Mg₃PdGa₂Al₃ [P6̄2m, #189]
functional: PET-MAD-S 1.6 (machine-learned potential)
formation energy: -0.34 eV/atom

Ca₂SrCuO₄ [Cmmm, #65]
functional: r²SCAN
theoretical band gap: 0.00 eV

LaCoH₅ [Immm, #71], external pressure of 2 GPa
functional: PBEsol+DMFT
largest lasting moment of a d shell in the paramagnet: 0.219 μB
largest instantaneous moment of a d shell: 1.310 μB
mass enhancement of the quasiparticles: 1.508

CuAl₂PSe₂ [I4̄m2, #119]
functional: SevenNet-0 (machine-learned potential)
remark: without LO-TO splitting
highest zone-center phonon frequency: 391 cm-1

CaAgTeF [P4/nmm, #129], uniaxial strain ε = +0.5% along [001]
functional: r²SCAN
volume: 20.9 Å³/atom

MgVO₃ [Cmcm, #63], (010) in-plane biaxial strain of -3%, no out-of-plane cell relaxation
functional: r²SCAN
reflectance at 589 nm: 15.08 %
refractive index at 589 nm: 2.259
extinction coefficient at 589 nm: 0.143
refractive index at 193 nm: 1.973
extinction coefficient at 193 nm: 1.072

C₁₈H₈N₄O₂ [C2/m, #12], external pressure of 2 GPa
functional: r2SCAN+D3(BJ)
remark: doubtful
mean electron effective mass: 1.30 m_e

CsUO₃Br [P2₁/m, #11], ε = +3% along [010], all other strain components zero
functional: r²SCAN
lowest optical phonon at the zone centre (negative if imaginary): 25.70 cm⁻¹
mean electronic relative permittivity: 3.360
long-wavelength refractive index (mean over directions): 1.833

Yb₂Co₃NiSi₄ [C222, #21]
functional: HSE
theoretical band gap: 0.00 eV

NpH₃ [P3̄m1, #164]
functional: GGA-PBEsol
density of states within about 0.4 eV of the Fermi level: 1.084 states/eV per atom

C₁₄H₁₂Br₄ [P1̄, #2], external pressure of 1 GPa
functional: r2SCAN+D3(BJ)-ATM
hole mass (harmonic mean over directions): 1.466 m_e

K5AgO2Se [P4/mmm], +1% uniaxial strain along [001]
functional: PBEsol+D3
mean electron effective mass: 0.46 m_e

RhCo₇ [P6̄m2, #187], (112̄0) biaxial strain, ε = -2.4%
functional: r²SCAN
net magnetic moment: 1.69 μB/atom

BaCr₂GaO₈ [P3̄, #147], moments aligned ferromagnetically
functional: GGA-PBEsol
density of states within about 0.4 eV of the Fermi level: 0.501 states/eV per atom
spin polarisation near the Fermi level: 64.24 %
largest spin moment on one atom: 0.441 μB

In₃Ga₂As₃Sb₂ [Imm2, #44], uniaxial strain ε = -1.5% along [010]
functional: GGA-PBEsol
volume: 28.2 Å³/atom

antifluorite Mg₂C, (001) biaxial strain, ε = -2.25%
functional: DD-r2SCANH
theoretical smallest direct gap: 2.891 eV